Formula & Space group & Case & Functional & Result \\
\hline
triclinic Ag$_{3}$As$_{2}$ & P$\bar{1}$, no. 2 & - & r²SCAN+rVV10 & D$_{calc}$ 8.30 g/cm^3; formation energy with respect to competing phases 27 meV atom⁻¹; cohesive energy per atom 3.10 eV atom⁻¹; DOS at the Fermi level 0.22 per eV per atom \\
rhombohedral Sc$_{2}$MoN$_{4}$ & R3m, no. 160 & - & r²SCAN & volume per atom 11 Å³/atom \\
monoclinic CaMnNbN$_{3}$ & Cc, no. 9 & - & HSE06 & computed minimum direct band gap 2.98 eV \\
Cu2MgGeSe4 & I-4 & - & r²SCAN+rVV10 & bulk modulus 65 GPa \\
monoclinic SnSb$_{2}$Se$_{3}$S & P2$_{1}$/m, no. 11 & - & r²SCAN+rVV10 & E$_{form}$ -0.3 eV atom⁻¹ \\
Mg2SnS4 & I-42d & - & r²SCAN+rVV10 & bulk modulus 48 GPa \\
cubic CsBH$_{4}$ (cesium borohydride) & F$\bar{4}$3m, no. 216 & - & AFQMC on cohesion (with the RPA's size correction) & cohesive energy from auxiliary-field quantum Monte Carlo 3.16 eV atom⁻¹; relative correlation contribution to the cohesive energy 22 % \\
GaRuNbO6 & P21/c & no spin & r²SCAN & volume per atom 11 Å³/atom \\
Mn13O16(PO4)2 & I212121 & - & r²SCAN+U & magnetic moment 1.4 Bohr magnetons per atom \\
Y4CoSi2 & P-3 & - & r²SCAN & D$_{calc}$ 4.80 g/cm^3; formation energy with respect to competing phases 32 meV atom⁻¹; cohesive energy per atom 4.96 eV atom⁻¹; DOS at the Fermi level 0.64 per eV per atom \\
triclinic Fe$_{9}$Sn & P$\bar{1}$, no. 2 & - & r²SCAN & magnetic moment 2.4 Bohr magnetons per atom \\
monoclinic Ru$_{2}$P$_{2}$Se & P2$_{1}$/c, no. 14 & - & r²SCAN+rVV10 & computed minimum direct band gap 0.27 eV \\